Simulation summary

[SCAN] Ga₃AlNAs₃ (P3m1, #156) (remark: doubtful: it includes the strain energy of another functional's geometry): formation energy from the elements = -0.2 eV atom⁻¹
[HSE06] AgHf₂N₃ (P-3m1, #164): conduction-band effective mass = 0.54 m_e
[HSE06] In₄AsP₃S₈Se₈ (C2, #5) (remark: doubtful: it includes the strain energy of another functional's geometry): formation energy from the elements = -0.4 eV atom⁻¹
[r2SCAN] HfFe₂Al (Fm-3m, #225), under uniaxial strain of -1% in the [110] direction: net spin moment = 0.9 Bohr magnetons per atom
[PET-MAD-S 1.6 (machine-learned potential)] CdHg₃MgSe₅ (Imm2, #44): formation energy from the elements = -0.6 eV atom⁻¹
[DD-PBE0] SbN2F5 (Immm): calculated band-gap energy = 10.3 eV
[SevenNet-l3i5 (machine-learned potential)] Cu₂GaScO₄ (P-3m1, #164): lowest Γ-point phonon frequency excluding acoustic modes (imaginary reported as negative) = 53.07 1/cm
[MACE-MPA-0 (machine-learned potential)] Sn₇SSe₄Te₂ (R-3m, #166): elastic constant C44 = 33.38 GPa, Poisson's ratio from the Hill-averaged bulk and shear moduli = 0.305, longitudinal acoustic velocity (polycrystalline average) = 3.492 km/s, aggregate shear-wave velocity V_S = 1.849 km/s, elastic-constant Debye temperature T_D = 201.1 K
[r2SCAN+D3(BJ)] C7H7N5O2S (P-1): first-shell H bond distance (max.) = 1.082 Å
[HISS+SOC] C12H8AgN5O3 (C2): calculated smallest valence-to-conduction band gap at the same k-point = 3.800 eV
[LC-ωPBE] FrAgCu₂S₂ (C2/c, #15), chemically ordered, C2/c: calculated band-gap energy = 7.3 eV
[MS0] Mg₆Rh₂Pt (P-3m1, #164): formation energy from the elements = -0.5 eV atom⁻¹
[SevenNet-0 (machine-learned potential)] NbNiSi (Imm2, #44): atomic volume = 14 Å3/atom
[r2SCAN] TiGa3 (Pm-3m): formation energy from the elements = -0.3 eV atom⁻¹
[r2SCAN+rVV10] Bi3SbTe6 (R-3m), at 6 GPa: volumetric strain = -11.77 %
[vdW-DF-cx] Tl₂CuCl₂Br₂ (I4/mmm, #139), ε_biax = +2% in the (110) plane: density of states within about 0.2 eV of the Fermi energy = 0.508 states/eV per atom
[PBEsol] Ba2ZnO3 (P-3m1) (remark: doubtful: the cell is unstable against strain in DFT): elastic constant C11 = 48.48 GPa, elastic constant C12 = 151.9 GPa, elastic constant C13 = 69.51 GPa, elastic constant C33 = 162.7 GPa, elastic constant C44 = 32.10 GPa
[MACE-MPA-0 (machine-learned potential)] YbZn₂P₂ (P-3m1, #164): elastic constant C44 = 38.28 GPa, Poisson's ratio from the Hill-averaged bulk and shear moduli = 0.268, longitudinal acoustic velocity (polycrystalline average) = 4.606 km/s, aggregate shear-wave velocity V_S = 2.592 km/s, elastic-constant Debye temperature T_D = 322.0 K
[PBEsol+SOC] CoNb₂O₆ (C2/m, #12): net spin moment = 0.3 Bohr magnetons per atom
[GW (G0W0@HSE06)] CaBi2ZrO6 (R3): calculated smallest valence-to-conduction band gap at the same k-point = 4.630 eV, median optical transition energy = 7.701 eV
[HSE06+D3] HfZrTiSe₆ (Cm, #8), under uniaxial strain of +2% in the [100] direction: calculated smallest valence-to-conduction band gap at the same k-point = 0.944 eV, strain energy = 3.298 meV per atom, uniaxial stress (tension positive) = 2.222 GPa
[HSE06] KZnInCl₆ (P312, #149) (remark: doubtful: it includes the strain energy of another functional's geometry): formation energy from the elements = -1.4 eV atom⁻¹
[r2SCAN+D3(BJ)] 3R-MoS₂, shear strain of +4.5% between the [1-100] and [0001] directions (remark: doubtful): conduction-band effective mass = 0.67 m_e [measured: MoS2 (P63/mmc): electron mass = 0.85 m_e (approximate, electron-doped surface layer, density of order 1e13 cm-2, ARPES)]
[PET-OMat-S (machine-learned potential)] Ru₃NiAl₄ (Cmmm, #65): atomic volume = 13 Å3/atom
[WC] Si₂CN₄ (Aea2, #41), +1% strain along the [010] axis, no transverse cell relaxation: calculated band-gap energy = 4.2 eV
[PET-OMat-S (machine-learned potential)] Ag₇Cu (R-3m, #166) (remark: without LO-TO splitting): top zone-centre optical mode = 188 1/cm
[BEEF-vdW] AgCuIn₂ (P-6m2, #187) (remark: doubtful): Fermi velocity averaged over the Fermi surface = 9.703 10⁵ m/s
[HSE06] MgGa₆Al (P4/mmm, #123), pressure: 5 GPa (remark: doubtful: the k-mesh, or the interpolation on it, may be too coarse): density of states within about 0.2 eV of the Fermi energy = 0.301 states/eV per atom
[HSE06] GaAlPAs (Pmm2): calculated smallest valence-to-conduction band gap at the same k-point = 2.154 eV, median optical transition energy = 5.145 eV
[PBEsol] Y3MnAl3SiGe (P-6), spins ferromagnetic: density of states within about 0.4 eV of the Fermi energy = 0.513 states/eV per atom, near-E_F spin polarization = -47.17 %, largest single-site spin moment (m_max) = 2.047 μB
[GFN1-xTB (tight binding)] In₂PAs (R-3m, #166): atomic volume = 28 Å3/atom
[PBEsol] TaVSi₆C₈ (Pm, #6): net spin moment = 0.0 Bohr magnetons per atom